DFT results

According to HSE06, as a correction to r²SCAN+rVV10, a (312)-oriented surface of ordered Cd0.2Zn0.8O in No. 82 has a HSE06 ionization potential of the most stable surface of 6.77 eV and a depth of the HSE06 conduction band minimum below the vacuum level of 4.76 eV.
At the HSE06, as a correction to r²SCAN+rVV10 level, a (001)-oriented surface of orthorhombic ZnAs (remark: about 0.4 eV less on a face of like energy) shows a HSE06 ionization potential of the most stable surface of 4.81 eV and a depth of the HSE06 conduction band minimum below the vacuum level of 3.90 eV.